Crystal & Symmetry & System & Functional & Remark & Result \\
\hline
a-SiN:H with 20 at.% H (Si$_{44}$N$_{62}$H$_{26}$ model) & - & one Ne atom, at one cell's lowest site, centred 2.12 Å from the nearest atom of the undisturbed glass, closest contact Ne to H 2.16 Å & PBE0-D3(BJ) on r2SCAN+rVV10 geometries & not checked against measurements; the glass is a bond-switching model & solution energy (relative to the free gas, negative if bound) 0.08 eV \\
O-transfer channel of the gas-phase WOCl$_{4}$ + CO reaction leading to WCl$_{4}$ + CO$_{2}$ & - & - & transition-state theory with Eckart tunneling on ωB97M-V//ωB97X-D3(BJ) & this method missed its lab check on rates; part of the path wasn't followed, so the barrier may be higher; needs a change of spin, so may be far slower; a far lower saddle may exist; strong spin-orbit coupling is left out & log10 of the per-collision reaction probability for the singlet pathway at 100 °C in the high-pressure limit -28.2; log10 of the per-collision reaction probability for the singlet pathway at 200 °C in the high-pressure limit -23.2; log10 of the per-collision reaction probability for the singlet pathway at 300 °C in the high-pressure limit -19.9; log10 of the per-collision reaction probability for the singlet pathway at 400 °C in the high-pressure limit -17.6 \\
alpha-Al$_{2}$O$_{3}$ & - & Fe substitutional on Al, neutral, 5 unpaired electrons & HSE06 & - & d_Fe–O (3 nearest O) 1.91 Å; harmonic iron–oxygen stretch constant for the 3 closest oxygen atoms 9.1 eV/Å²; interatomic distance r between Fe and its 4th–6th closest O atoms 2.07 Å; bond-stretching force constant k between Fe and its 4th through 6th closest O atoms 2.7 eV/Å² \\
CF$_{3}$CH$_{2}$ + CF$_{3}$⁺ product channel in the gas-phase dissociation of CF$_{3}$CH$_{2}$CF$_{3}$⁺ & - & parent molecule: 1,1,1,3,3,3-hexafluoropropane & ωB97M-V//ωB97X-D3(BJ) & not checked against measurements & energy change on dissociation at 0 K 0.54 eV \\
MgO & - & interstitial Zn (Zn$_{\mathrm{i}}$) diffusion, path: the lowest for long-range travel, charge +2 & r2SCAN & not checked against measurements & migration energy ΔE$_{m}$ 0.84 eV; migration volume (positive if pressure raises the barrier) 0.6 Å^3; lowest slope of migration energy vs. tensile biaxial strain in the (001) plane among hop orientations -270 meV/%; strain derivative of the migration barrier for biaxial strain in the (001) plane (tensile positive), maximum over orientations 122 meV/%; minimum strain derivative of the migration barrier over orientations, uniaxial stress along [110] (tensile strain positive) -155 meV/%; maximum strain derivative of the migration barrier over orientations, uniaxial stress along [110] (tensile strain positive) 58 meV/% \\
YAl$_{3}$N$_{4}$ & No. 8 & Ru interstitial defect, an ordered alloy & r2SCAN with HSE06 band edges & a lower state may be missing; a further charge may be stable & lowest stable charge state q -2 e \\
rutile-phase TiO$_{2}$ with 1 substitutional Zr on the Ti sublattice per 8-formula-unit supercell & - & (110) film at 0% biaxial strain, space group C2/m, the ideal rutile cell's axes a ≤ b & PBEsol on r2SCAN+rVV10 geometries & not checked against measurements; for one orientation of the dopants & site-averaged aa component of the O Born effective charge tensor -3.00 e; mean Born charge of oxygen in the b direction -3.00 e; mean Born effective charge Z*$_{cc}$ of O -3.67 e \\
CF$_{2}$C(O)CC(CF$_{3}$)O* → CC(CF$_{3}$)O* + CF$_{2}$CO* on Rh(211) & - & - & RPBE//rev-vdW-DF2 & - & E$_{a}$ from the adsorbed reactant 1.06 eV \\